Computed values

formula; space group; method; result
antifluorite Na2Se; Fm-3m; HSE06; theoretical band gap 2.98 eV
Os4Al5; I4/mmm; r2SCAN; E_form -0.50 eV per atom
K2Eu2OTe2; I4/mmm; r2SCAN+rVV10; average volume per atom 30.6 Å^3/atom
trigonal Mg3As2; -; diffusion Monte Carlo on cohesion (with LDA's fixed nodes); E_coh (DMC) 2.83 eV per atom
BiPd3O6; Cmmm; r2SCAN+rVV10; "density 8.45 g/cm³; energy above the convex hull of competing phases 40 meV atom⁻¹; cohesive energy 4.06 eV per atom; total density of states (TDOS) at E_F 0.24 per eV per atom"
GdIr3Be2; P6/mmm; r2SCAN; "density 14.33 g/cm³; cohesive energy 6.20 eV per atom; total density of states (TDOS) at E_F 0.51 per eV per atom"
YHf2NbO8; C2; HSE06; theoretical band gap 5.12 eV
Ba2CrF6; I4/mmm; r2SCAN+U; density 5.24 g/cm³
RbYMnF6; F-43m; r2SCAN+U; "density 3.60 g/cm³; energy above the convex hull of competing phases 81 meV atom⁻¹"
Na2LiVO4; I-42m; r2SCAN; E_form -2.36 eV per atom
Pb2ThO4; I4/mmm; r2SCAN+rVV10; theoretical direct band gap 2.42 eV
Y2TcO5; C2/m; the learned potential PET-MAD, at its own relaxed structure and not DFT's; "mean atomic volume of the MLFF-optimized structure 13.10 Å^3/atom; ML-potential energy of formation for structures optimised with the same potential -3.053 eV per atom; energy relative to competing phases from a machine-learning potential at its own optimized geometries 0.0 meV atom⁻¹"
TlMnRhSe3; R3m; r2SCAN; "energy gain of the lowest magnetic state found (collinear or noncollinear) over the trial's own order 18.2 meV per magnetic atom; frozen-geometry noncollinear (NCL) energy gain 15.0 meV per magnetic atom; relative spin angle θ for the closest neighbors that are not collinear 120 °; energy gain of noncollinear order over the lowest collinear state 13.5 meV per magnetic atom; noncoplanar stabilization energy relative to the most stable coplanar or collinear spin configuration 0.0 meV per magnetic atom; energy of the FM state above the lowest magnetic order (collinear or noncollinear) 150 meV per magnetic atom"
RbFeIO6; C2; r2SCAN+U; average volume per atom 16.0 Å^3/atom
PaAl3; R-3m; r2SCAN; "density 6.64 g/cm³; energy above the convex hull of competing phases 6 meV atom⁻¹; cohesive energy 4.56 eV per atom; total density of states (TDOS) at E_F 1.05 per eV per atom"
NaVBr3; R32; r2SCAN+rVV10; average volume per atom 26.1 Å^3/atom
La2ThSnS3; Cc; r2SCAN+rVV10; E_form -1.90 eV per atom
Ce2Co3Ni; R-3m; PBE; "shear modulus of elasticity 40.9 GPa; Young's modulus 111 GPa"
BaSi2S5; C2; r2SCAN+rVV10; net spin moment 0.00 Bohr magnetons per atom
LuYMgHg; F-43m; r2SCAN; "density 8.05 g/cm³; energy above the convex hull of competing phases 81 meV atom⁻¹; cohesive energy 2.95 eV per atom; total density of states (TDOS) at E_F 0.79 per eV per atom"
LiBaMnAs2; I-4m2; r2SCAN; average volume per atom 22.9 Å^3/atom
NbNi6Al; Pmm2; r2SCAN; net spin moment 0.00 Bohr magnetons per atom
NaBeP; P4/nmm; HSE06; theoretical band gap 2.24 eV
RbCuTe; P63/mmc; r2SCAN; "density 4.95 g/cm³; cohesive energy 3.00 eV per atom"
BaPtTe; P6_3/mmc; r2SCAN; net spin moment 0.00 Bohr magnetons per atom
NiPdGe2; P2_1/m; r2SCAN; E_form -0.32 eV per atom
Ba2AuBi6; Fm-3m; r2SCAN+rVV10; bulk modulus B_0 48 GPa
Co3(HPO4)(PO4)(OH)2; P1; r2SCAN+U; theoretical direct band gap 0.72 eV
Rb(ClO4)Ne; F-43m; HSE06; theoretical band gap 7.71 eV
Rb2LiFeF6; Fm-3m; r2SCAN+U; "maximum magnetic moment on an individual atom 4.10 μB; volume magnetization μ_0M 0.00 T; energy gain of the FM state over the most stable alternative spin configuration -1 meV per magnetic atom"
ordered W0.6Mo0.4F3; R-3m; r2SCAN+U; E_form -2.58 eV per atom
Cu3PSeS3; Pmn2_1; r2SCAN+rVV10; average volume per atom 17.6 Å^3/atom